We ran HISS on a near-interface As vacancy at Al<sub>2</sub>O<sub>3</sub> on cation-terminated In<sub>0.5</sub>Ga<sub>0.5</sub>As(001) (2.0 Å into the In0.5Ga0.5As from interface 1, the upper cation-terminated (001) face of In0.5Ga0.5As against Al2O3) (remark: one site in one model; a metastable level in HSE06; the same calculation in HSE06 missed its lab check) and found that its trap energy E<sub>T</sub> − E<sub>V</sub> for the +3/+2 transition, with respect to the In<sub>0.5</sub>Ga<sub>0.5</sub>As valence band is 0.36 eV.

We ran rev-vdW-DF2 on gaseous Fe2(C4H8S2)(CO)6 (C4H8S2 has SMILES CCC([S-])C[S-]) (from the crystal with space group P-1, 4 formula units per primitive cell, an ordered model of a disordered crystal) and found that its permanent dipole moment is 4.82 D, its average Fe–C bond length is 1.772 Å, its average Fe–S bond length is 2.242 Å and its mean bridged Fe-Fe distance is 2.507 Å.

We ran optB88-vdW//rev-vdW-DF2 on SiHCl<sub>3</sub> adsorbed on Co/Si-terminated CoSi(100) precovered with 0.6 iPr-dad per nm² (1.56 nm² cell, iPr-dad: 1,4-diisopropyl-1,4-diazabutadiene) (remark: the same calculation in rev-vdW-DF2 missed its lab check on clean surfaces) and found that its ΔE<sub>ads</sub> (negative for stable adsorption) is -1.82 eV.

We ran TASK on an N vacancy near the Si<sub>3</sub>N<sub>4</sub>/GaN interface, polar faces of GaN (3.9 Å into the GaN from interface 1, the Ga face, (0001), of GaN against Si3N4) (remark: one site in one model; shallow levels aren't counted) and found that its lowest-energy charge state with the Fermi level at the GaN valence band edge is 1 e and its lowest-energy charge state with the Fermi level at the GaN CBM is -1 e.

We ran GGA-PBEsol on the band of the symmetric C-H stretch of CH3 bonded to Si (3 modes per cell) at the reacting site after the step SiMe3(NMe2) → SiMe3* + NMe2* on Mo(110)-(2×1)-O with O in threefold hollows at half-monolayer coverage (1.1 nm² cell) (remark: such values missed their lab check in r2SCAN+rVV10; the product may have lower forms) and found that its intensity-weighted mean harmonic frequency is 2945 cm^-1.

We ran r2SCAN+rVV10//rev-vdW-DF2 on the reaction Rh(acac)(cod)* → Rh(cyclo[CCH2CH2CHCHCH2CH2CH])(acac)* + H* on Rh(211) precovered with 5.6 Al per nm² (1.78 nm² cell, acac: acetylacetonate, cod: 1,5-cyclooctadiene) (remark: the same calculation in rev-vdW-DF2 missed its lab check on clean surfaces' barriers; the slab's lower magnetic state isn't used) and found that its saddle-point energy with respect to the gaseous reactant is -3.05 eV.

We ran LAK on r2SCAN geometries on Pmc21 MgZnO<sub>2</sub> doped with 1.3×10^21 cm^-3 Ge on Mg sites (6.25% substitution) (ordered alloy, periodic array of neutral dopants, at the undoped r2SCAN lattice, no spin-orbit coupling) (remark: not checked against measurements) and found that its doped-to-undoped conduction band velocity ratio at the filling level for one electron per dopant, corrected for supercell band folding is 0.88, its conduction-band spectral weight after unfolding, at the energy one electron per impurity atom would reach is 80 %, its Ge-derived fraction of the conduction band (CB) at the nominal Fermi level for one electron per impurity is 4.3 % and its projected weight of the undoped conduction band on the atom to be replaced, at the level one electron per dopant would reach is 0.6 %.

When one impact of a neutral 25 eV Ar atom on Ru(0001) surface, bare before 15.9 O per nm² were added (incident along the normal, on a line that passes 0.79 Å from O 1.2 Å above the top and 0.77 Å from Ru at the top, slab at 0 K, depths below the host's highest atom, negative above it) is calculated with r2SCAN molecular dynamics (remark: one trajectory, not a mean), the kinetic energy of the substrate at t = 1.2 fs is 0.00 eV, the kinetic energy of the substrate at t = 7.1 fs is 0.00 eV, the kinetic energy of the substrate at t = 13 fs is 0.04 eV, the kinetic energy of the substrate at t = 20.3 fs is 1.38 eV, the kinetic energy of the substrate at t = 31.1 fs is 5.23 eV and the kinetic energy of the substrate at t = 34.9 fs is 6.80 eV.

When O_C near the interface of SiO<sub>2</sub> with the polar (0001) and (000-1) faces of 4H-SiC (4.2 Å into the 4H-SiC from interface 1, the Si face, (0001), of 4H-SiC against SiO2) is calculated with TASK (remark: one site in one model; shallow levels aren't counted), the stable charge state at the VBM of 4H-SiC is 2 e and the equilibrium charge state at E<sub>F</sub> = E<sub>C</sub> in 4H-SiC is 0.00 e.

We ran r²SCAN on model 3 of the (Si2O)≡Si• dangling bond near the Si(001)/SiO<sub>2</sub> interface (0.7 Å into the Si from interface 2, total charge +1, reaction: Si-H + H in a bond of the channel → bare Si + H2) (remark: one path at one site in one model; the H2 is bound to the site; the same calculation in HSE06 missed its lab check) and found that its energy of the initial state with respect to a lone neutral dangling bond, a free H<sub>2</sub> molecule and a hole at the Si VBM is -0.25 eV, its E(TS) w.r.t. isolated neutral DB + gas-phase H<sub>2</sub> + hole at E<sub>VBM</sub>(Si) is 0.75 eV and its final-state energy minus the summed energies of the lone neutral dangling bond, gas-phase H<sub>2</sub> and a hole at the Si valence band edge is 0.18 eV.

We ran HSE06 ΔSCF on r2SCAN geometries on the F<sub>i</sub>–Ge<sub>Si</sub> center in 4H-SiC in P6<sub>3</sub>mc, hexagonal (4H polytype, charge -1, on the Si site with 4 C at 1.88 to 1.89 Å, atom: F with 3 Si at 1.87 Å and 6 C at 2.27 to 2.30 Å, part of the defect) (remark: such values missed their lab check, which had only other elements) and found that its F 1s BE shift referenced to the fluorine-on-carbon defect with charge +1 is -2.79 eV.

We ran transition-state theory with Eckart tunneling on ωB97M-V//ωB97X-D3(BJ) on MoO(CH<sub>3</sub>O)<sub>3</sub>Cl + CH<sub>3</sub>OH → MoO(CH<sub>3</sub>O)<sub>4</sub> + HCl (gas-phase protonolysis) (remark: this method missed its lab check on rates) and found that its log10 of the high-pressure-limit rate constant (cm³ molecule⁻¹ s⁻¹) at 100 °C is -15.7, its log10 of the high-pressure-limit rate constant (cm³ molecule⁻¹ s⁻¹) at 200 °C is -15.6, its log10 of the high-pressure-limit rate constant (cm³ molecule⁻¹ s⁻¹) at 300 °C is -15.4 and its log10 of the high-pressure-limit rate constant (cm³ molecule⁻¹ s⁻¹) at 400 °C is -15.3.

We ran r2SCAN + one-dimensional multiphonon theory with HSE06 coupling on As on N's site next to a vacancy of N in wurtzite GaN in P63mc (net spin 1 μB at charge 0 and 0 μB at charge -1) (remark: such values missed their lab check badly, and real capture can be far faster) and found that its direct NMP electron capture cross section, 300 K, charge state 0 is 1.9e-17 cm².

We ran PBEsol ΔSCF on r2SCAN geometries on Se on As's site next to interstitial H in zinc-blende GaAs in F-43m (charge 0, atom: Se with 3 Ga at 2.49 Å, part of the defect) (remark: such values missed their lab check, which had only other elements; one k-point can split like atoms by about 0.3 eV) and found that its Se 3d BE shift referenced to the selenium-on-arsenic defect with charge +1 is -0.64 eV.

When the aqueous equilibrium [Sn(C6H4O2)(OH)2(H2O)2] + C6H6O2 ⇌ [Sn(C6H4O2)2(H2O)2] + 2 H2O (ligand, in any protonation state: catecholate) is calculated with ωB97M-V/SMD//B3LYP-D4 with 12 explicit outer waters (remark: not checked against measurements, and ωB97M-V/SMD's mean absolute error on binding constants is 2.5 log units), the log K<sub>eq</sub> at 25 °C is 1.6 and the Δ<sub>r</sub>G° at 25 °C is -9.4 kJ mol⁻¹.

When an ordered monolayer of the carboxylic acid C5H10O2 (R-COOH → RCOO* + ½ H2, R = butyl) on Cu(110) (clean surface) (5.58 molecules per nm², 1 per cell) is calculated with BEEF-vdW on rev-vdW-DF2 geometries (remark: not checked against measurements), the bare-surface work function Φ<sub>0</sub> is 4.64 eV.